DFT results

Formula	Symmetry	Case	Functional	Remark	Result
YbCuSb2 (100)	P4/nmm	12.9 Å film	MACE-MPA-0 (machine-learned potential)	-	surface energy 0.58 J m-2
Ba2CdSb2	Cmc21	(100) surface, 7.3 Å film	DFT (PBEsol)	-	surface energy 0.72 J m-2
Ni5As (110)	C2/m	4.1 Å film	LDA (VWN)	-	electronic density of states near the Fermi level (within about 0.2 eV) 1.936 states/eV per atom
V2GaC (11-20)	R-3m	5.8 Å film	PET-MAD-S 1.6 (machine-learned potential)	-	surface energy 2.73 J m-2
HfNiZn11	P-1	neutral missing Zn atom (v_Zn) (next to 1 Hf, 1 Ni and 12 Zn), 26-atom cell	hybrid DFT (HSE06)	-	electronic density of states near the Fermi level (within about 0.4 eV) 0.283 states/eV per atom
Ba2V3O9	P21	Bi substitutional on vanadium (Bi_V) (site 3 of 3), 1 in 6	r2SCAN0	-	calculated width of the largest electronic gap close to E_F 3.263 eV; calculated energy gap between occupied and unoccupied states 3.263 eV; net spin magnetic moment per cell 0.000 μB; largest single-site spin moment (m_max) 0.000 μB
CaMnCl6	C2	2D sheet, 1 layer	hybrid DFT (HSE06)	-	net magnetization 0.38 Bohr magnetons per atom
MgCdZn2O4	Cmmm	N substitutional on O (N_O) (next to 2 Cd, 2 Mg and 2 Zn), 1 in 16	DFT (r2SCAN)	-	cell parameter a 6.209 Å; b-axis length 8.709 Å; c-axis lattice parameter 3.110 Å; average nearest-neighbor distance at the 6-coordinate dopant site 2.196 Å; per-atom volume change ΔV/V_0 0.539 %
MnFe2PdNi2 (110)	P4mm	7.4 Å film	DFT (r2SCAN)	-	net magnetization 1.98 Bohr magnetons per atom
EuCd2Sb2	P-3m1	(0001) surface, 7.4 Å film	DFT (PBEsol)	-	surface energy 0.43 J m-2
CuSbSe	Pnma	-	DFT (r2SCAN)	-	cell parameter a 12.35 Å; b-axis length 4.122 Å; c-axis lattice parameter 5.849 Å
ZrWN	P4/nmm	-	AM05	-	electronic density of states near the Fermi level (within about 0.4 eV) 0.894 states/eV per atom
CoCu3Al6 (11-20)	P3m1	8.1 Å film	hybrid DFT (HSE06)	-	electronic density of states near the Fermi level (within about 0.2 eV) 0.227 states/eV per atom
FeCoNi3	R3m	-	DFT (r2SCAN)	-	formation energy -0.01 eV atom⁻¹
MoNiAu2	P4mm	Ag substitutional on Au (Ag_Au) (next to 8 Au and 4 Mo), 1 in 16	rev-vdW-DF2	doubtful: the cells may differ in a second way, such as a distortion that only some of them made, so their differences needn't come from the stated change	electronic density of states near the Fermi level (within about 0.4 eV) 0.653 states/eV per atom
chalcopyrite ZnGeP2	I-42d	Nb substitutional on Zn (Nb_Zn), 1 in 8	hybrid DFT (HSE06)	doubtful	net spin magnetic moment per cell 1 μB